DFT results

Formula  Symmetry  Case  Functional  Remark  ²⁹Si a_iso [MHz]  Silicon-29 dipolar hyperfine coupling constant (A∥ − A_iso)/2 [MHz]
β-trisilicon tetranitride  P63/m  complex of P incorporated on the Si sublattice and the O interstitial, charge 0, spin 1/2, about Cs symmetry, nucleus: Si with 4 N at 1.72 to 1.73 Å, 1.72 Å from the atom with the most spin, mean of 2 alike  DD-PBE0 on HSE06 geometries  the isotropic part lacks core polarization  32.1  0.67
diamond cubic Si  Fd-3m  Ga on Si's site next to interstitial Fe, charge 0, spin 3/2, about C3v symmetry, nucleus: Si with 4 Si at 2.34 to 2.36 Å, 4.79 Å from the atom with the most spin, mean of 3 alike  HSE06  the isotropic part lacks core polarization  2.99  -0.22
4H-SiC  P63mc  N on C's site next to interstitial F, 4H polytype, charge +1, spin 1/2, on the quasi-cubic site of C, about Cs symmetry, nucleus: Si with 4 C at 1.87 to 1.91 Å, 2.44 Å from the atom with the most spin  r2SCAN on HSE06 geometries  this charge is never the stable one; the isotropic part lacks core polarization  -19.3  -0.32